DFT results

- interstitial H in non-crystalline InGaZnO4, 168-atom sample no. 2: HSE06 (relaxed in HSE06) (remark: a learned potential made the glass; the activation energy is too high, to judge by measurements) minimax barrier for long-range diffusion starting at the lowest-energy site, charge state +1 1.16 eV
- scission of surface-bound CHCHCH into surface-bound C2H2 and CH on Mo(110): RPBE//rev-vdW-DF2 reaction barrier measured from the adsorbed reactant 0.16 eV
- reaction WHCl(g) → WH(g) + Cl(g): PBE0-D3(BJ)//ωB97X-D3(BJ) (remark: not checked against measurements) BDE(0 K) 4.32 eV
- MoCl5(ad) → MoCl4(ad) + Cl(ad) on β-Mo2N(001) (Mo/N-terminated): rev-vdW-DF2 (remark: it probably has a faster way to split) breaking Mo-Cl bond distance at the TS 2.90 Å, ν‡ (magnitude of the imaginary frequency, fixed slab) 89 1/cm, Bader charge on the adsorbate in the transition state (net) -1.46 e, zero-point energy contribution to the forward activation barrier -0.02 eV